First-principles data

optB88-vdW//rev-vdW-DF2 gives the reaction (CH3)2NNH2* → CH3N(CH2)NH2* + H* on Mo(110) precovered with 2.3 (Cp) per nm² (1.75 nm² cell) (remark: the same calculation in rev-vdW-DF2 missed its lab check on clean surfaces' barriers; any barrier to entering the layer is left out) a transition-state energy relative to the gas-phase reactant of -0.67 eV. rev-vdW-DF2 gives HCOOH(ads) → HCOO(ads) + H(ads) on Ru(10-15) at a PhEt precoverage of 1.8 nm⁻² (1.69 nm² cell, PhEt: ethylbenzene) (remark: this method missed its lab check on clean surfaces' barriers; any barrier to entering the layer is left out) a transition-state energy relative to the gas-phase reactant of -0.76 eV. rev-vdW-DF2 gives (CH3)2NNH2* dissociation into N(CH3)2* and NH2* on Cl-precovered Ir(111) (7.8 Cl/nm²) (cell cross-section 1.03 nm^2) (remark: this method missed its lab check on clean surfaces' barriers; the barrier may be too high, as the path starts above the reactants' lowest state; the saddle has no imaginary mode on a rigid slab; the layer rearranges into a higher form than its reference, and a lower one may exist; the search may have missed a lower arrangement of the layer; any barrier to entering the layer is left out) a transition-state energy relative to the gas-phase reactant of 0.17 eV. RPBE//rev-vdW-DF2 predicts that the reaction Rh(C2H4)2(acac)* → Rh(C2H4)(acac)* + C2H4* on Rh(111) precovered with 6.4 CH3 per nm² (1.57 nm² cell, acac: acetylacetonate) (remark: a lower path may have been missed; DFT didn't follow the whole path) has a transition-state energy relative to the gas-phase reactant of 3.73 eV.